Computed values

| crystal | symmetry | case | theory | remark | C_Q(¹⁷O) [MHz] | spin-up minus spin-down electron count in the atom's Voronoi cell [electrons] |
|---|---|---|---|---|---|---|
| polar orthorhombic HfO2 | Pca21, No. 29 | Y-Zr pair (Y_Hf–Zr_Hf), charge 0, spin 1/2, about C1 symmetry, nucleus: O with 2 Hf at 2.02 to 2.13 Å and 1 Y at 2.43 Å, 2.35 Å from the atom with the most spin | r2SCAN on HSE06 geometries | the electron may be partly the host's own | -5.53 | 0.351 |